Simulation summary

Q: What does HSE06 on r2SCAN geometries give for an O atom (bonded to 2 In and 2 Zn; 3.89 Å from the defect) at an O vacancy holding two H (charge +2; as one H on metal and a hydroxyl; the missing O was bonded to 2 Ga and 1 Zn; nearest metals Ga at 1.8 Å, Zn at 1.9 Å, Ga at 2.4 Å, In at 2.8 Å and Zn at 3.6 Å) in non-crystalline InGaZnO4 formed by cooling at 270 kelvin per picosecond (remark: such values missed their lab check; a learned potential made the glass; includes a lasting rearrangement of the glass)?
A: The NQCC C_Q for ¹⁷O is -3.18 MHz.